Computed values

1. triclinic C12H14Cl4N4O2Pt (space group P-1), at p = 4.5 GPa: GLLB-SC mean electron mass 2.63 m_e
2. orthorhombic NiFeRh4Zr2 (space group Cmmm): DFT-r2SCAN energy of formation -0.7 eV/atom
3. orthorhombic AlFe5Ti6 (space group Immm): MS-PBEl theoretical band gap 0.0 eV
4. orthorhombic Cu5Ag2Ni (space group Pmmm): EAM (force field) (remark: doubtful: it relaxed to a cell whose proportions differ from the given one's by over 8%) bulk modulus 116 GPa
5. rhombohedral Sn3In3Ni4Sb2 (space group R3m): DFT-HSE06 energy of formation -0.2 eV/atom
6. tetragonal CoRu3Ta4 (space group I4/mmm): SevenNet-0 (machine-learned potential) elastic constant C44 37.37 GPa, Poisson's ratio (Hill average) 0.447, longitudinal speed of sound in a polycrystal 3.771 km/s, transverse speed of sound in a polycrystal 1.172 km/s, elastic Debye temperature 158.0 K
7. TiNi6Sb (space group P4/mmm): TPSS density of states within about 0.2 eV of the Fermi level 0.522 states/eV per atom
8. tetragonal Ir4VGe3 (space group I4/mmm): PET-OMat-S (machine-learned potential) energy of formation -0.1 eV/atom
9. 3R-NbS2, ε = +3% along [11-20], all other strain components zero: rev-vdW-DF2 mean Fermi velocity 2.162 10⁵ m/s, energy relative to the unstrained cell 8.705 meV/atom, uniaxial stress, positive in tension 4.899 GPa
10. rhombohedral Sn2NiAg5 (space group R3m): AM05 (remark: doubtful: it includes the strain energy of another functional's geometry) energy of formation 0.0 eV/atom
11. orthorhombic AlNiAuMn (space group Pmmm), lattice parameters set to MnRhNiAl values: DFT-PBEsol orbital moment of the most magnetic element 0.009 μB
12. CsKBa2Sb2 (space group P-6m2): DFT-HSE06 (remark: doubtful: it includes the strain energy of another functional's geometry) energy of formation -0.9 eV/atom
13. monoclinic AuRhBa4 (space group C2/m): DFT-r2SCAN density of states within about 0.2 eV of the Fermi level 0.548 states/eV per atom, shear modulus (Hill average) 5.15 GPa, Young's modulus (Hill average) 13.62 GPa, Poisson's ratio (Hill average) 0.322, longitudinal speed of sound in a polycrystal 1.972 km/s, transverse speed of sound in a polycrystal 1.011 km/s
14. trigonal ZrHf2S4Se2 (space group P-3m1): SevenNet-0+D3(BJ) (machine-learned potential) shear modulus (Hill average) 22.69 GPa, Young's modulus (Hill average) 57.26 GPa, elastic constant C11 118.2 GPa, elastic constant C12 35.66 GPa, elastic constant C13 16.45 GPa, elastic constant C33 41.04 GPa
15. tetragonal Hg4PbSe5 (space group I-4m2): AM05 volume 31 Å³/atom
16. Mg3Zn3S2Se4 (space group P3m1): WC hole mass (harmonic mean over directions) 0.423 m_e
17. Ba3SrMg4 (space group P4/mmm): r²SCAN-L density of states within about 0.2 eV of the Fermi level 0.897 states/eV per atom
18. orthorhombic K2SI3Br3 (space group Fmm2): PET-OMat-S (machine-learned potential) volume 37 Å³/atom
19. hexagonal MoMgN2 (space group P63/mmc): DFT-PBEsol mean electron mass 0.59 m_e
20. cubic NiIrMo2Si2 (space group F-43m), at p = 2 GPa: DFT-PBEsol volume 15 Å³/atom
21. tetragonal IrS2 (space group P42/mnm): DFT-r2SCAN density 8.073 g/cm³, mean distance to the nearest neighbour 2.328 Å, lattice constant a 5.348 Å, lattice constant c 3.687 Å, mean distance from the S site to its 3 nearest neighbours 2.341 Å; vs measured: IrS2 (orthorhombic, Pnma): density 8.43 g/cm³
22. CaMg2P2 (space group I4/mmm): DFT-PBEsol elastic constant C11 120.5 GPa, elastic constant C12 16.73 GPa, elastic constant C13 21.86 GPa, elastic constant C33 87.88 GPa, elastic constant C44 -14.97 GPa
23. trigonal Ir2Fe (space group P-3m1), moments aligned ↑↑↓: DFT-HSE06 (remark: doubtful) energy relative to the parallel start 3.530 meV per Fe atom
24. monoclinic Cu2Te (space group C2/m): r²SCAN+D3(BJ) volume 18 Å³/atom